formula; method; d(H_ads–Ru_surf), shortest [Å]; d(C_ads–Ru_surf), shortest [Å]; maximum C–C bond distance in the adsorbate [Å]; d_max(C-H) within the adsorbate [Å]
cyclic C(CH(CH3)2)CH2CH2CH(CH3)CH2CH2 adsorbed on Ru(10-11); rev-vdW-DF2; 1.78; 2.17; 1.54; 1.32